FeTmO₃ (Pnma, orthorhombic) | r²SCAN+U and HSE06 | ε_inf: 4.93 | ε_0 − ε_∞: 18.9 | index of refraction: 2.22 | birefringence Δn: 0.060 | reflectance R (hν < E_g): 0.144 | electronic contribution to the polarizability: 7.42 Å³ per formula unit
SrPt2As2 (P4/nmm) | r2SCAN | minimum Pt–As interatomic distance: 2.51 Å | minimum Sr–As interatomic distance: 3.33 Å
pyrite-type GeN2 (Pa-3) | r2SCAN | Ge RMS displacement per axis at 298 K: 0.045 Å | N RMS displacement per axis at 298 K: 0.051 Å
NiZrGe (Pnma, orthorhombic) | HSE06 + SOC | intrinsic conductivity normalised by the relaxation time τ at 300 K: 31 ×10¹⁸ per Ω m s | intrinsic conductivity normalised by the relaxation time τ at 600 K: 32 ×10¹⁸ per Ω m s | intrinsic conductivity normalised by the relaxation time τ at 900 K: 37 ×10¹⁸ per Ω m s